Computed values

Crystal, Case, Method, Remark, Result
reaction Co(acac)2* → Co(acac)* + acac* on Co/Si-terminated CoSi(100) precovered with 14.1 Si per nm², "1.56 nm² cell, acac: acetylacetonate", harmonic transition-state theory on r2SCAN+rVV10//rev-vdW-DF2, "the same calculation in rev-vdW-DF2 missed its lab check on clean surfaces' barriers; the surface itself rearranges; an adsorbed state may be short-lived; the energy of spin polarization is rev-vdW-DF2's; DFT didn't follow the whole path; the slab's lower magnetic state isn't used; may be too fast, as any rise to the separated fragments isn't counted; may be off by tenths of an eV, from the treatment of spin; may be bound too weakly, as this method favours another spin", "200 °C forward rate constant, log10(k/s⁻¹) 2.4; 300 °C forward rate constant, log10(k/s⁻¹) 4.4; 400 °C forward rate constant, log10(k/s⁻¹) 5.7"
"indium gallium oxide (amorphous, 1 In per 2 Ga)", "In atom (bonded to 7 O at 2.08 to 2.62 Å), quenched structure 7, no defects", LAK on r2SCAN geometries, "such values missed their lab check, which had only other elements; a learned potential made the glass", nuclear quadrupole interaction constant C_Q(¹¹⁵In) -261 MHz
"Zn+Hf co-substituted rocksalt Al0.75Sc0.25N (cation-site fractions: 4.17% Zn, 4.17% Hf)", "zero stress, one Al32Sc12Hf2Zn2N48 special quasirandom structure (SQS)", r2SCAN+rVV10, not checked against measurements, lattice constant a 4.208 Å
"Ru(0001), with a quarter layer of O in hcp hollows (2×2)", "band of the symmetric Ru-O stretch of O bonded to Hf and two Ru (one mode per cell) at the reacting site after the step HfCl4 → HfCl3* + Cl*, 1.0 nm² cell", rev-vdW-DF2, such values missed their lab check in r2SCAN+rVV10; the product may have lower forms, harmonic vibrational wavenumber ν̃ 377 cm-1